First-principles data

formula; symmetry; system; theory; remark; highest optical phonon frequency at Γ [cm^-1]
rhombohedral Y2In2AlN5; R-3m, #166; +3% shear strain between [0001] and [11-20]; r²SCAN; without LO-TO splitting; 645
NbPd; Pmma; -; HISS; without LO-TO splitting; 224
Si2CSn; Fmm2; +1.5% biaxial strain in the (010) plane; PET-OMAD-S (machine-learned potential); without LO-TO splitting; 668
tetragonal ScZrTi2Sb2; I4mm, #107; -; GGA-PBEsol; without LO-TO splitting; 295
monoclinic KRbLaYTe4; P2/m, #10; +0.8% biaxial strain in the (001) plane; r²SCAN; without LO-TO splitting; 161
VRu5; Cmmm; -; MACE-MPA-0 (machine-learned potential); without LO-TO splitting; 210
monoclinic Cs2SrMg2S4; C2/m, #12; +0.8% biaxial strain in the (001) plane; r²SCAN; without LO-TO splitting; 388
LaNi2B2C; I4/mmm; -; GGA-PBEsol; without LO-TO splitting; 1270